Calculated properties

dhcp palladium
functional: rSCAN
average DOS within approximately ±0.2 eV of the Fermi level: 2.017 states/eV per atom
⟨v_F⟩: 2.456 10⁵ m/s

(11-20)-oriented Cd2HgSeTe2 surface (P3m1), 9.0-Å-thick slab
functional: PBEsol
valence band maximum below the vacuum level: 5.2 eV

Nb2CS2, antimony substituting for sulfur (Sb_S) in a sheet, with 12.5% antimony
functional: PBEsol
average DOS within approximately ±0.4 eV of the Fermi level: 0.296 states/eV per atom

(110)-oriented CrCo surface (P4/mmm), 3.5-Å-thick slab
functional: PBEsol
remark: doubtful
calculated bandgap energy: 0.0 eV